DFT results

crystal  space group  system  functional  directional harmonic mean hole mass ⟨1/mh*⟩⁻¹ [m_0]
Janus SnSSe  P3m1, no. 156  free-standing 2D crystal, 3L  r²SCAN+D3(BJ)  0.429
InTe  P6₃/mmc, no. 194  free-standing 2D crystal, 1-layer-thick film  r²SCAN+D3(BJ)  3.220